Calculated properties

## Si/Ti-terminated TiSi(210) with one Si atom 5.0 Å below the surface replaced by Ti, axes b < c < a
rev-vdW-DF2 results
height of the titanium atom over the uppermost atoms of the pristine surface: -4.75 Å
off-site displacement of Ti: 0.39 Å
minimum Ti–Si interatomic distance: 2.52 Å
d(Ti–nearest Ti): 2.55 Å
Bader effective charge of Ti: 0.38 e
maximum host-atom displacement: 0.32 Å